Task: estimate the r2SCAN result for Ta5Nb4In2 (space group C2/m).
Answer: width of the hyperbolic region 0.00 eV and absorptive part ε2 of the interband dielectric function averaged from 800 to 2500 nm 50

Q: What does r2SCAN give for Pt5Cu2In (space group Pbam, orthorhombic)?
A: The width of the hyperbolic region is 0.00 eV and the absorptive part ε2 of the interband dielectric function averaged from 800 to 2500 nm is 63.

Task: estimate the r2SCAN result for Mg3AgIn2 (space group P4/mmm).
Answer: width of the hyperbolic region 0.00 eV and absorptive part ε2 of the interband dielectric function averaged from 800 to 2500 nm 49

Task: estimate the r2SCAN+rVV10 result for La4BiPTe2 (space group P2/m, monoclinic).
Answer: width of the hyperbolic region 0.00 eV and absorptive part ε2 of the interband dielectric function averaged from 800 to 2500 nm 5.4

Q: What does r2SCAN give for LaNi4P2 (space group P42/mnm)?
A: The width of the hyperbolic region is 0.00 eV and the absorptive part ε2 of the interband dielectric function averaged from 800 to 2500 nm is 35.

Q: What does r2SCAN give for Sc3Zr2Cu3 (space group Immm, orthorhombic)?
A: The width of the hyperbolic region is 0.00 eV and the absorptive part ε2 of the interband dielectric function averaged from 800 to 2500 nm is 38.

Q: What does r2SCAN give for CaMg6Ni6 (space group Immm, orthorhombic)?
A: The width of the hyperbolic region is 0.00 eV and the absorptive part ε2 of the interband dielectric function averaged from 800 to 2500 nm is 35.

Task: estimate the r2SCAN result for La4YSc3Se8 (space group R-3m).
Answer: width of the hyperbolic region 0.00 eV and absorptive part ε2 of the interband dielectric function averaged from 800 to 2500 nm 7.1

Task: estimate the r2SCAN result for Sc2MgIn5 (space group Pbam, orthorhombic).
Answer: width of the hyperbolic region 0.00 eV and absorptive part ε2 of the interband dielectric function averaged from 800 to 2500 nm 33

Task: estimate the r2SCAN result for SrCaGa2Al2 (space group P-3m1).
Answer: width of the hyperbolic region 0.00 eV and absorptive part ε2 of the interband dielectric function averaged from 800 to 2500 nm 24

Task: estimate the r2SCAN result for Au2Zn2Bi (space group I4/mmm).
Answer: width of the hyperbolic region 0.00 eV and absorptive part ε2 of the interband dielectric function averaged from 800 to 2500 nm 46

Q: What does r2SCAN give for Sc6SbS5 (space group C2/m)?
A: The width of the hyperbolic region is 0.00 eV and the absorptive part ε2 of the interband dielectric function averaged from 800 to 2500 nm is 21.